Simulation summary

formula  symmetry  system  functional  calculated E_g^dir [eV]
In2GaP3  No. 44  uniaxial [100] strain of +1.5%  HSE06@PBE  1.754
Tl6TeO6  No. 148  uniaxial [1-100] strain of +0.75%  r²SCAN  1.887